Simulation summary

tin impurity at the CSL Σ5 (310)[001] symmetric tilt boundary in fcc rhodium, substituted for Rh where the boundary is most open, one solute atom per 0.91 nm² of grain boundary
functional: r2SCAN
remark: this method missed its lab check
E_seg vs. substitutional solute in bulk Rh (E_seg < 0: segregation favored): -0.52 eV

single gas-phase pair of neutral Mn and Ge atoms, lowest state found, φ defined by V(r) = (Z_1Z_2e²/4πε_0r)φ(r)
functional: scalar-relativistic r²SCAN
remark: not checked against measurements
screening function at an interatomic distance of 0.6 Å: 0.0362
screening function at an interatomic distance of 0.7 Å: 0.0251
screening function at an interatomic distance of 0.8 Å: 0.0178
screening function at an interatomic distance of 0.9 Å: 0.0124
screening function at an interatomic distance of 1 Å: 0.00857
screening function at an interatomic distance of 1.1 Å: 0.00595